First-principles data

crystal	system	theory	remark	end-of-run kinetic energy of the non-escaping atoms at t = 324 fs [eV]	end-of-run PE gain (after 324 fs) [eV]	heat carried away to the surrounding material via damping during the entire 324 fs simulation [eV]
rearranged form of amorphous Si3N4 with F and NH	one impact of a neutral 15 eV Ar atom, incident along the normal, aimed at a point 0.1 Å from the highest Si atom, on a line that passes 0.69 Å from F 0.6 Å above the top and 0.10 Å from Si 0.8 Å below the top, slab at 0 K	r2SCAN molecular dynamics	one trajectory, not a mean; a learned potential made the glass	4.08	4.27	4.81